First-principles data

| crystal | system | functional | remark | decadic logarithm of the reactive sticking coefficient at 300 °C in the absence of blocking by the layer |
|---|---|---|---|---|
| loss of one H atom from adsorbed (CH3)3CNH2 to the Ru(0001) surface, leaving CH3C(CH2)(CH3)NH2* and H*, at a PF3 precoverage of 2.9 per nm² | supercell area of 1.02 nm² | harmonic transition-state theory on rev-vdW-DF2 | this method missed its lab check on clean surfaces' barriers; any barrier to entering the layer is left out; may be too fast, as any rise to the separated fragments isn't counted | 0.0 |
| the reaction CH3OH* → CH3* + OH* on Ir(111) precovered with 9.7 O per nm² | 1.03 nm² cell | harmonic transition-state theory on r2SCAN+rVV10//rev-vdW-DF2 | the same calculation in rev-vdW-DF2 missed its lab check on clean surfaces' barriers; the barrier may be too high, as the path starts above the reactants' lowest state; the layer rearranges into a higher form than its reference, and a lower one may exist; the search may have missed a lower arrangement of the layer | -17.5 |